First-principles data

We ran PET-MAD-S 1.6 (machine-learned potential) on Zr3N2 (R-3m, #166) (-1.2% uniaxial strain parallel to [1-100]) and found that its lowest optical phonon at the zone centre (negative if imaginary) is 102.1 cm⁻¹.

We ran HSE06+BSE on MgZn2S3 (R3m, #160) and found that its refractive index at 589 nm with excitons is 2.426.

When MoW3Se12 (R-3, #148) is calculated with PET-OMAD-S (machine-learned potential), the formation energy is -0.18 eV per atom.

We ran r2SCAN+D3(BJ)-ATM on MgO (P42/mnm) and found that its calculated band gap is 4.20 eV. In experiments on MgO (phase not stated), the band gap is 7.8 eV (bulk value, approximate).

When Rb2CdF2Cl2 (I4/mmm) (at 1.5 GPa) is calculated with AM05, the lowest optical phonon at the zone centre (negative if imaginary) is 54.90 cm⁻¹.

When MnCo (Pmma, #51) (-0.5% (001) biaxial strain) is calculated with HSE06, the calculated band gap is 0.00 eV.

When In2Ga2PSb3 (P3m1, #156) is calculated with PET-MAD-S 1.6 (machine-learned potential), the formation energy is -0.17 eV per atom.

When Ru4NiPd3P4 (P-43m, #215) is calculated with HSE06, the formation energy is -0.62 eV per atom.

When ZnCd4Se5 (I-4, #82) is calculated with r2SCAN (remark: without LO-TO splitting), the highest zone-center phonon frequency is 201 cm⁻¹.

We ran HSE06 on Ca4BiTe2Br (I4/mmm, #139) and found that its lowest optical phonon at the zone centre (negative if imaginary) is 50.93 cm⁻¹.

When ScAgIn2 (Fm-3m, #225) is calculated with r2SCAN, the lowest optical phonon at the zone centre (negative if imaginary) is 82.21 cm⁻¹.

When Ga3Al3P2Sb4 (P3m1, #156) (+1.5% strain along the [11-20] axis, no transverse cell relaxation) is calculated with PBEsol, the energy relative to the unstrained cell is 1.723 meV/atom and the uniaxial stress, positive in tension is 1.474 GPa.

When Co2Sn3 (P-3m1, #164) is calculated with AM05, the density of states within about 0.2 eV of the Fermi level is 0.495 states/eV per atom.

When NbPt2 (Immm, #71) is calculated with HSE06, the density of states within about 0.2 eV of the Fermi level is 0.412 states/eV per atom and the mean Fermi velocity is 7.988 10⁵ m/s.

When V2Sn (I4/mmm, #139) (-2% (100) biaxial strain) is calculated with PET-OMat-S (machine-learned potential) (remark: without LO-TO splitting), the highest zone-center phonon frequency is 277 cm⁻¹.

We ran PBEsol on HfNb3Si2C6 (P3m1) (remark: without LO-TO splitting) and found that its highest zone-center phonon frequency is 717 cm⁻¹.